r2SCAN gives wurtzite MgO (space group P63mc) (+2.4% uniaxial strain along [0001], other dimensions held) a lowest ω_opt(Γ) (< 0 if imaginary) of 189.0 cm⁻¹.

HSE06 gives an atomically thin sheet of HfSSe an electron affinity of 4.81 eV.

r2SCAN+D3(BJ) predicts that disilicon hexabromide (space group C2/m) (sheared by +2.25% between the [100] and [010] axes) has a calculated smallest direct gap of 4.582 eV.

PET-OMat-S+D3(BJ) (machine-learned potential) gives Al2InSc2N5 (space group R-3m) (remark: without LO-TO splitting) a highest phonon wavenumber at q = 0 (without LO–TO splitting) of 709 cm⁻¹.

r2SCAN gives VTi3Si8 (space group Amm2) an average volume per atom of 13.8 A^3/atom.

LDA gives a sheet of MoS2 a calculated smallest direct gap of 1.809 eV.

PBEsol predicts that HfGeSi2O8 (space group I-4m2) has an effective mass of electrons of 0.37 m₀.

LDA gives Sn3Si5 (space group R3m) (remark: doubtful: it includes the strain energy of another functional's geometry) a formation energy of 0.14 eV/atom.

PBEsol+D3 predicts that monoclinic indium(II) selenide (external pressure of 0.5 GPa) (remark: doubtful: this method may have relaxed the cell to another structure than the given one) has an average volume per atom of 23.9 A^3/atom.

PBE predicts that Al2Ni7Si2 (space group P-6m2) has an average DOS within approximately ±0.4 eV of the Fermi level of 0.528 states/eV per atom.

r2SCAN predicts that an atomically thin sheet of PtSnS2Se2 (uniaxial strain εyy = +1%, y in-plane and ⊥ shortest lattice vector) has a mh* (harmonic average over directions) of 0.417 m₀, a strain energy per atom of 0.903 meV per atom and a σ2D (uniaxial, tensile positive) of 0.780 N/m.

PBEsol gives AlScIn2N4 (space group Pm) ((100) biaxial strain, ε = +3%) an average volume per atom of 14.4 A^3/atom.